[AM05] TaO (Pm-3m), (110) surface, 9.9 Å film: work function φ = 2.92 eV
[HSE06] Pd3AuSb8 (0001) (R-3), 7.5 Å thin film: work function φ = 4.76 eV
[MS-PBEl] Zr2CoSi (010) (Pmc2_1), 15.9 Å thin film: work function φ = 3.62 eV
[PBEsol] HfRhAs, (10-10)-cut slab, thickness ≈ 11 Å, indices referred to the ordered cell, Zr substituted for the outermost Hf: work function φ = 3.44 eV
[r2SCAN] Nb3MoRu2 (110) (P4/mmm), 9.0 Å thin film: work function φ = 4.53 eV
[HSE06] LaIrGe, (001)-cut slab, thickness ≈ 10 Å, indices referred to the ordered cell, Sc substituted for the outermost La: work function φ = 4.18 eV
[r2SCAN+SOC] ZrCoSi (Pnma), (001) surface, 14.1 Å film: work function φ = 3.35 eV
[LDA] IrNiO4 (001) (P2/c), 5.0 Å thin film (remark: doubtful): work function φ = 5.98 eV
[r2SCAN] La8AgCu2 (110) (C2/m), 5.0 Å thin film: work function φ = 2.62 eV
[r2SCAN] VPd5 (Cmmm), (010) surface, 11.4 Å film: work function φ = 4.75 eV
[PBEsol] Sb4STe5, arsenic substituting for tellurium (site 3 of 3) in a sheet, on 1 of 10 sublattice sites: work function φ = 4.92 eV
[LDA] Ga3NAsSb (100) (Imm2), 5.6 Å thin film: work function φ = 4.79 eV
[r2SCAN] B19 TiAu (100), 4.6 Å thin film: work function φ = 4.27 eV
[HSE06] La3B4 (Immm), (100) surface, 4.8 Å film: work function φ = 2.46 eV
[r2SCAN] Ti4VBi2 (100) (I4/mcm), 10.4 Å thin film: work function φ = 4.04 eV
[r2SCAN] CrZn4, (110)-cut slab, roughly 13 Å in thickness, a {210} face of the cubic parent, outermost zinc substituted with cadmium: work function φ = 3.52 eV
[r2SCAN] Co4PtNi3 (R3m), (11-20) surface, 6.3 Å film: work function φ = 4.57 eV
[r2SCAN] Ti2TaMo3, (110)-cut slab, approx. thickness 9 Å, Zr instead of the outermost Ti: work function φ = 4.36 eV
[HISS] Mg2RhSi (10-10) (P6_3/mmc), 10.8 Å thin film: work function φ = 3.61 eV
[SG4] CaNiSi2, (11-20)-cut slab, thickness ≈ 8 Å, indices referred to the ordered cell, Ba substituted for the outermost Ca: work function φ = 2.74 eV
[BEEF-vdW] Mn2CoAl (110) (P4mm), 6.0 Å thin film: work function φ = 4.70 eV
[HSE06] PtAg3 (311) (Pm-3m), 7.3 Å thin film: work function φ = 4.52 eV
[r2SCAN] YZr4Ru5 (110) (P4/mmm), 4.6 Å thin film: work function φ = 3.95 eV
[rVV10] TiVC (11-20) (R3m), 7.5 Å thin film: work function φ = 3.53 eV